Compound; Symmetry; Functional; Remark; Result
Li₂CdSb (lithium cadmium antimonide); Fm3̄m, #225; PET-MAD-S 1.6 (machine-learned potential); without LO-TO splitting; top optical phonon 283 cm⁻¹
BiNbC₂ (bismuth niobium carbide); P6₃mc, #186; r2SCAN+D3(BJ); -; "lattice constant a 3.463 Å; lattice constant c 14.70 Å; density 7.089 g/cm³; mean distance to the nearest neighbour 2.120 Å"
Sr₂NbRuO₆ (strontium niobium ruthenium oxide); I4/m, #87; LDA; doubtful; volume 12.1 Å³ per atom
GeSiO4; Pmn21; GW (G0W0@PBE); -; calculated smallest direct gap 5.384 eV